r2SCAN predicts that ordered PdGe₀.₅Si₀.₅ (Pmc2₁) has a reflection dip wavelength λ_dip of 750 nm and a R_min at the reflectivity dip of 50 %.
r2SCAN gives Ba₃Ag₂Ge₃ (Cmcm) a magnetization of 0.026 T and a spin polarisation at the Fermi level of 22 %.
r2SCAN predicts that Ru4CuGa5 (P4/mmm) has a shear modulus G of 86.9 GPa, an elastic modulus of 227 GPa, a ν of 0.31, a density of 10.1 g cm⁻³, a modulus of hydrostatic compression of 198 GPa and a universal elastic anisotropy index of 0.10.
As measured, GdCo12B6 (R-3m) has a saturation moment per atom of 0.0716 μB (4 K, at 2 T). r2SCAN predicts that GdCo₁₂B₆ (R3̄m) has a magnetic moment of 0.1 Bohr magnetons per atom.
r2SCAN+U+rVV10 gives Rb₂CaMnCl₆ (Fm3̄m) a volume of 28 Å³/atom.
r2SCAN predicts that BaAl₂Si₂ (P3̄m1) has a modulus of the aluminum nuclear quadrupole coupling e²Qq/h of 0.260 MHz, a highest Al NQR frequency of 0.078 MHz, an electric field gradient (EFG) Vzz at silicon nuclei of -0.53 ×10²¹ V/m² and a silicon electric field gradient (EFG) asymmetry parameter of 0.00.
r2SCAN predicts that GeOsS (Pmn21) has a shortest Os–S bond length of 2.33 Å and a shortest Ge–Os bond length of 2.38 Å.
r2SCAN predicts that Y3Pd4Ga2 (C2/m) has a mean Bader atomic volume of yttrium of 15.6 Å^3, a mean Bader atomic volume of palladium of 24.3 Å^3 and a mean Bader atomic volume of gallium of 17.8 Å^3.
r2SCAN+rVV10 predicts that Cs₂Ag₂PaTe₄ (C2/m) has a VBM-referenced center of mass of the occupied Pa 5f partial DOS of -0.65 eV, a Te 5s PDOS per atom integrated over occupied states of 1.7, a VBM-referenced center of mass of the occupied Te 5s partial DOS of -11.12 eV, a Te 5p PDOS per atom integrated over occupied states of 4.7 and a VBM-referenced center of mass of the occupied Te 5p partial DOS of -2.49 eV.
r2SCAN+rVV10 gives PbTe₂ (Pnnm) a volume of 38 Å³/atom.
r2SCAN predicts that Ta₄Nb₄Rh (I4/mmm) has an unscreened Drude plasma energy of 5.45 eV, a minimum unscreened ħω_p over polarizations of 4.75 eV, an energy of the lowest plasmon mode of 13.47 eV, a plasmonic figure of merit −ε′/ε″ at 633 nm of 0.40, a solar-weighted absorptance of an optically thick sample of 32 % and a light transmittance τv of a 10 nm layer of 18 %.
r2SCAN predicts that Ca₄NH₅ (Immm) has an effective mass of electrons along the crystallographic b axis of 0.57 m₀, an electron effective mass along the c axis of 1.1 m₀ and a me*[100] of 2.0 m₀.
r2SCAN + SOC predicts that Cr₄ZnGaC₂ (P6̄m2) has a spin contribution to the magnetization of 0.06 T.
r2SCAN predicts that Ti3InO (Pm-3m) has a magnetic moment of 0.6 Bohr magnetons per atom.
r2SCAN predicts that Sr₂Ir₃PdSb₄ (P4̄m2) has an Ir 5d PDOS per atom integrated over occupied states of 8.3, a centroid of the occupied Ir 5d PDOS (EF = 0) of -2.73 eV, a Pd 4d PDOS per atom integrated over occupied states of 9.4, a centroid of the occupied Pd 4d PDOS (EF = 0) of -3.37 eV, a Sb 5s PDOS per atom integrated over occupied states of 1.6 and a centroid of the occupied Sb 5s PDOS (EF = 0) of -10.21 eV.
r2SCAN predicts that TiV₂Mo (Immm) has a volume of 15 Å³/atom.